[r²SCAN] monoclinic BaSr3Mg2As2P2 (space group Cm): mean distance from As to its 2 nearest neighbours = 2.840 Å, mean distance from P to its 2 nearest neighbours = 2.594 Å